LaIn2Sn (P4/mmm), on the lattice of LaSnPb2; DFT (PBE); elastic stiffness coefficient c44 22.06 GPa; Poisson's ratio (Hill) 0.289; polycrystalline longitudinal sound velocity 2.950 km/s; speed of sound (shear waves, polycrystal) 1.606 km/s; elastic Debye temperature θD 171.8 K